Calculated properties

(110)-oriented tetragonal ordered Ta0.5Nb0.5Ru surface (P4/mmm, no. 123), d_slab = 8.7 Å by DFT (PBE) -> surface energy 2.4 J/m2
monoclinic ordered In0.5Ga0.5AlO3 (Cm, no. 8) by MACE-MPA-0+D3(BJ) (machine-learned potential) -> bulk modulus 148 GPa
cubic Y3TlZnP4 (P-43m, no. 215) by r²SCAN0 -> calculated widest gap near the Fermi level 2.234 eV, calculated gap between filled and empty levels 2.234 eV
hexagonal ScOs2 (P63/mmc, no. 194), Ti replacing Sc, 1/12 substitution by r2SCAN meta-GGA -> substitution energy 0.7 eV
trigonal RhCo2 (P3m1, no. 156) by PET-OMat-S (machine-learned potential) -> bulk modulus 172 GPa
cubic ordered Na0.25Li1.75O (P-43m, no. 215), Cd replacing Na, 1/4 substitution by DFT (PBE) -> substitution energy 3.2 eV
monoclinic thorium tritelluride (P21/m, no. 11), two-dimensional (2D) nanosheet, 2 ML by r²SCAN+D3(BJ) -> mean distance to the nearest neighbour 2.975 Å, height between the outermost atoms 17.46 Å, mean spacing of the layers 10.43 Å
Re3MoO12 (P4/mmm), N substituting for O (site 4 of 4), 1 in 24 by DFT (PBEsol) -> substitution energy 3.5 eV
monoclinic SnGe2Si9 (Cm, no. 8) by PET-OMat-S (machine-learned potential) -> shear modulus (Hill average) 51.34 GPa, Young's modulus (Hill average) 125.7 GPa, highest zone-centre vibration of the computed cell 470.7 cm⁻¹, energy of mixing from GeSi3 and SnSi3 in the R3m structure -0.395 meV/atom, Poisson's ratio (Hill average) 0.224, Vickers hardness (empirical estimate) 7.752 GPa
alpha-caesium chloride (Pm-3m, no. 221), O replacing Cl, 1/16 substitution by DFT (PBE) -> lattice constant a 4.188 Å, mean distance from the doped site to its 8 nearest neighbours 3.545 Å, change in volume per atom -1.401 %
orthorhombic ordered Sn0.5Si0.5O2 (Cmmm, no. 65), N replacing O (4-fold site), with 6.25% nitrogen by r2SCAN meta-GGA -> net spin moment of the cell 0.999 μB
(100)-oriented monoclinic NiFe surface (C2/m, no. 12), d_slab = 12.4 Å by DFT (PBE) -> density of states within about 0.2 eV of the Fermi level 1.016 states/eV per atom, spin polarisation near the Fermi level -66.71 %, largest spin moment on one atom 2.829 μB
orthorhombic Nb2MoN3 (Cmcm, no. 63) by DFT-LDA -> density of states within about 0.4 eV of the Fermi level 0.321 states/eV per atom
alpha′-Ag3In (Pm-3m), (111) surface, 12.2 Å film by DFT (PBE) -> calculated band gap 0.0 eV
(10-10)-oriented rhombohedral ZrVC2 surface (R-3m, no. 166), d_slab = 4.5 Å by DFT (PBEsol) -> work function 3.8 eV
(010)-oriented orthorhombic Hf2Ta3C5 surface (Immm, no. 71), d_slab = 4.5 Å by WC (remark: doubtful) -> density of states within about 0.2 eV of the Fermi level 0.240 states/eV per atom
orthorhombic ordered Si0.25Ge0.75O2 (Immm, no. 71), neutral vacancy on the Ge sublattice (site 1 of 2), supercell size: 36 atoms, reference: pure elements by MACE-MPA-0 (machine-learned potential) -> defect formation energy 10.3 eV
Ba2CuO3 (Immm), (001) surface, 12.9 Å film by PBEsol+U (remark: doubtful: it includes the strain energy of another functional's geometry) -> surface energy 0.4 J/m2
tetragonal SrCu2Sb2 (P4/nmm, no. 129) by r2SCAN meta-GGA -> density of states within about 0.4 eV of the Fermi level 0.282 states/eV per atom
(100)-oriented monoclinic magnesium metasilicate surface (C2/m, no. 12), d_slab = 5.2 Å by DFT (PBE) -> ionization energy 6.3 eV
bcc elemental iron (Im-3m, no. 229), substitutional Ni atom, 1/32 substitution by DFT (PBEsol) -> substitution energy 0.3 eV
GaBNP (Pmn21) by WC -> volume 12 Å³/atom
monoclinic ordered Al0.25Ga0.75P0.25As0.5Sb0.25 (Cm, no. 8) by MACE-MPA-0 (machine-learned potential) -> shear modulus (Hill average) 31.27 GPa, Young's modulus (Hill average) 80.57 GPa, highest zone-centre vibration of the computed cell 368.8 cm⁻¹, energy of mixing from Ga4PAs2Sb and Al4PAs2Sb in the Cm structure -5.205 meV/atom
trigonal MoCrS2Se2 (P3m1, no. 156) by PBE+D3(BJ) -> bulk modulus 54 GPa